At the transition-state theory on rev-vdW-DF2//r2SCAN+rVV10 level, the reaction O-H* + Ru(EtCp)(dmpd) → O-Ru(dmpd)* + EtCpH (Ru(EtCp)(dmpd) = (2,4-dimethylpentadienyl)(ethylcyclopentadienyl)ruthenium) on amorphous WO3 with 4.1 OH per nm² (a model of tungsten's native oxide) (1.46 nm² cell, gas at 10 Pa) (remark: this method missed its lab check on sticking probabilities; one patch of a glass that a learned potential made) shows a lg(r_net / s⁻¹) per site, competing pathways excluded, T = 150 °C of -0.6, a lg(r_net / s⁻¹) per site, competing pathways excluded, T = 250 °C of -0.8, a lg(r_net / s⁻¹) per site, competing pathways excluded, T = 350 °C of -0.9 and a lg(r_net / s⁻¹) per site, competing pathways excluded, T = 450 °C of -1.0.

According to transition-state theory on r2SCAN+rVV10, the reaction [C6H5N]H* + Hf(NEtMe)4 → [C6H5N]Hf(NEtMe)3* + HNEtMe (Hf(NEtMe)4 = tetrakis(ethylmethylamido)hafnium) at a full inhibitor layer of aniline (bound by aniline + OH* → C6H6N* + H2O; 4.2 per nm²), less one molecule per cell, on amorphous HfO2 with 6.7 OH/nm² (in-plane cell area 1.19 nm², pressure of the gas 10 Pa) (remark: not checked against measurements; crowded by its periodic images; one patch of a glass that a learned potential made; with estimated vibrations) has a lg(r_net / s⁻¹) per site, competing pathways excluded, T = 150 °C of -5.6.

According to transition-state theory on rev-vdW-DF2//r2SCAN+rVV10, the reaction RuO4 → RuO3* + O* at a full inhibitor layer of 1-hexyne (bound by BuCCH → C6H9* + ½ H2; 6.3 per nm²) on clean ruthenium (0001) surface (in-plane cell area 1.57 nm², pressure of the gas 10 Pa) (remark: not checked against measurements; a higher saddle may lie on the way; from a constrained structure, not a true saddle; other bonds change too; the adsorbed precursor is ionized, so this holds only at about one per cell; the top may be a constrained point on the way into the layer; the top of the way in, as none of the reaction's own was located; with estimated vibrations) has a lg(r_net / s⁻¹) per site, competing pathways excluded, T = 150 °C of -28.6, a lg(r_net / s⁻¹) per site, competing pathways excluded, T = 250 °C of -23.0 and a lg(r_net / s⁻¹) per site, competing pathways excluded, T = 350 °C of -19.2.

According to transition-state theory on rev-vdW-DF2//r2SCAN+rVV10, the reaction TiBr4 → TiBr3* + Br* at a full inhibitor layer of aniline (bound by aniline → C6H6N* + ½ H2; 5.4 per nm²) on clean copper (111) surface (in-plane cell area 1.48 nm², pressure of the gas 10 Pa) (remark: not checked against measurements; a surface atom is drawn up, over an unknown barrier; from a constrained structure, not a true saddle; includes a rearrangement of the surface; the inhibitors move aside, over an unknown barrier; the product can fall back, so it assumes a further step that takes 1 s; the top may be a constrained point on the way into the layer; the top of the way in, as none of the reaction's own was located; with estimated vibrations) has a lg(r_net / s⁻¹) per site, competing pathways excluded, T = 250 °C of -26.3, a lg(r_net / s⁻¹) per site, competing pathways excluded, T = 400 °C of -20.4 and a lg(r_net / s⁻¹) per site, competing pathways excluded, T = 550 °C of -16.7.

According to transition-state theory on r2SCAN+rVV10, the reaction HfCl4 → HfCl3* + Cl* (opening one of the surface's Si-O bonds) on dried amorphous SiO2, with strained, exposed Si and 1.4 free OH per nm² (1.45 nm² cell, gas at 10 Pa) (remark: this method missed its lab check on sticking probabilities; a higher saddle may lie on the way; one patch of a glass that a learned potential made; the slab has a lower form) has a lg(r_net / s⁻¹) per site, competing pathways excluded, T = 150 °C of 4.2, a lg(r_net / s⁻¹) per site, competing pathways excluded, T = 250 °C of 4.1, a lg(r_net / s⁻¹) per site, competing pathways excluded, T = 350 °C of 4.1 and a lg(r_net / s⁻¹) per site, competing pathways excluded, T = 450 °C of 4.0.

At the transition-state theory on optB88-vdW//r2SCAN+rVV10 level, the reaction Hf(MeCp)2Me2 → Hf(MeCp)Me2* + MeCp* (Hf(MeCp)2Me2 = dimethylbis(methylcyclopentadienyl)hafnium) on clean TiN(100) surface (in-plane cell area 1.78 nm², pressure of the gas 10 Pa) (remark: r2SCAN+rVV10 missed its lab check on sticking probabilities; the product can fall back, so it assumes a further step that takes 1 s; with estimated vibrations) shows a lg(r_net / s⁻¹) per site, competing pathways excluded, T = 150 °C of -5.5, a lg(r_net / s⁻¹) per site, competing pathways excluded, T = 250 °C of -7.3, a lg(r_net / s⁻¹) per site, competing pathways excluded, T = 350 °C of -8.7 and a lg(r_net / s⁻¹) per site, competing pathways excluded, T = 450 °C of -9.6.

At the transition-state theory on r2SCAN+rVV10 level, the reaction MoCl5 → MoCl4* + Cl* at a full inhibitor layer of 1-octanethiol (bound by OctSH → C8H17S* + ½ H2; 6.1 per nm²) on clean tungsten (110) surface (in-plane cell area 1.48 nm², pressure of the gas 10 Pa) (remark: not checked against measurements; from a constrained structure, not a true saddle; the adsorbed precursor is ionized, so this holds only at about one per cell; the final products' energy is unknown; the top may be a constrained point on the way into the layer; with estimated vibrations) shows a lg(r_net / s⁻¹) per site, competing pathways excluded, T = 250 °C of -38.9, a lg(r_net / s⁻¹) per site, competing pathways excluded, T = 400 °C of -30.5 and a lg(r_net / s⁻¹) per site, competing pathways excluded, T = 550 °C of -25.2.

At the transition-state theory on r2SCAN+rVV10 level, the reaction Ru(EtCp)2 → C14H17Ru* + H* (by C-H scission; Ru(EtCp)2 = bis(ethylcyclopentadienyl)ruthenium) on clean TiC(100) surface (in-plane cell area 1.21 nm², pressure of the gas 10 Pa) (remark: this method missed its lab check on sticking probabilities; crowded by its periodic images; the product can fall back, so it assumes a further step that takes 1 s; with estimated vibrations) shows a lg(r_net / s⁻¹) per site, competing pathways excluded, T = 150 °C of -11.5, a lg(r_net / s⁻¹) per site, competing pathways excluded, T = 250 °C of -12.0, a lg(r_net / s⁻¹) per site, competing pathways excluded, T = 350 °C of -12.3 and a lg(r_net / s⁻¹) per site, competing pathways excluded, T = 450 °C of -12.5.